We ran r2SCAN on Mo2RuB2 (Pnnm) and found that its Im ε_inter at ħω = 3 eV is 19 and its Im ε_inter at ħω = 5 eV is 13.